compound, space group, system, functional, remark, result, measured
InGeS3, "C2/m, No. 12", "(001) biaxial strain, ε_∥ = -3%, ε_⊥ = 0", r2SCAN+D3(BJ), -, lowest optical phonon at the zone centre (negative if imaginary) 31.43 cm⁻¹, -
La2CaTiO6, "R-3, No. 148", -, PBEsol, without LO-TO splitting, highest zone-center phonon 683 cm-1, -
chalcopyrite ZnSiP2, I-42d, -3% uniaxial strain along [110], HSE12s, -, "calculated smallest direct gap 1.963 eV; energy relative to the unstrained cell 8.291 meV/atom; uniaxial stress, positive in tension -4.700 GPa", "unstrained ZnSiP2 (I-42d): smallest direct gap = 3.03 eV (80 K, thermoreflection)"
SrMg3SnN4, "Cm, No. 8", under biaxial strain of +0.75% in the (001) plane, r2SCAN, -, lowest optical phonon at the zone centre (negative if imaginary) 61.27 cm⁻¹, -